Simulation summary

Calculations on anatase TiO₂ co-doped with 2 Sc and 1 W on Ti sites per 16 formula units (most stable arrangement identified, cell fully relaxed at 0 GPa) with r2SCAN+rVV10 (remark: this method missed its lab check; the rutile cell can't hold a distortion that may lower it; these methods wrongly put other TiO2 phases below rutile) yield a relative energy (rutile = 0) of 7.4 meV per formula unit.

With DFT-LDA, we obtain for anatase TiO2 with 4 Sb for Ti and 1 Ti vacancy in 16 formula units (lowest arrangement found, stress-free) (remark: the same calculation in r2SCAN+rVV10 missed its lab check; the rutile cell can't hold a distortion that may lower it; these methods wrongly put other TiO2 phases below rutile) a relative energy (rutile = 0) of 83.4 meV per formula unit.

Calculations on anatase TiO2 with 1 La for Ti and 1 interstitial Li in 16 formula units (lowest arrangement found, stress-free) with GGA-PBEsol (remark: the same calculation in r2SCAN+rVV10 missed its lab check; the rutile cell is partly reconstructed; the rutile cell can't hold a distortion that may lower it; these methods wrongly put other TiO2 phases below rutile) yield a relative energy (rutile = 0) of -76.1 meV per formula unit.

Calculations on α-PbO2-type TiO2 with 4 Zn for Ti and 8 Sb for Ti in 12 formula units (lowest arrangement found, stress-free) with HSE06 on r2SCAN+rVV10 geometries (remark: the same calculation in r2SCAN+rVV10 missed its lab check; these methods wrongly put other TiO2 phases below rutile; the α-PbO2-type cell's phonons weren't tested) yield a relative energy (rutile = 0) of 172.7 meV per formula unit.

With DFT-LDA, we obtain for α-PbO2-type TiO2 with 1 In for Ti and 1 F for O in 16 formula units (lowest arrangement found, stress-free) (remark: the same calculation in r2SCAN+rVV10 missed its lab check; these methods wrongly put other TiO2 phases below rutile; the α-PbO2-type cell's phonons weren't tested) a relative energy (rutile = 0) of -24.0 meV per formula unit.

Calculations on α-PbO2-type TiO2 with 1 Be for Ti and 2 Sb for Ti in 16 formula units (lowest arrangement found, stress-free) with HSE06 on r2SCAN+rVV10 geometries (remark: the same calculation in r2SCAN+rVV10 missed its lab check; the rutile cell is partly reconstructed; the rutile cell can't hold a distortion that may lower it; the α-PbO2-type cell is partly reconstructed; these methods wrongly put other TiO2 phases below rutile; the α-PbO2-type cell's phonons weren't tested) yield a relative energy (rutile = 0) of 16.7 meV per formula unit.

Calculations on anatase TiO2 with 1 In for Ti and 1 interstitial H in 16 formula units (lowest arrangement found, stress-free) with HSE06 on r2SCAN+rVV10 geometries (remark: the same calculation in r2SCAN+rVV10 missed its lab check; the rutile cell can't hold a distortion that may lower it; these methods wrongly put other TiO2 phases below rutile) yield a relative energy (rutile = 0) of -66.3 meV per formula unit.

Calculations on anatase TiO₂ co-doped with 1 Zn and 2 Ta on Ti sites per 16 formula units (most stable arrangement identified, cell fully relaxed at 0 GPa) with HSE06 on r2SCAN+rVV10 geometries (remark: the same calculation in r2SCAN+rVV10 missed its lab check; the rutile cell can't hold a distortion that may lower it; these methods wrongly put other TiO2 phases below rutile) yield a relative energy (rutile = 0) of -76.6 meV per formula unit.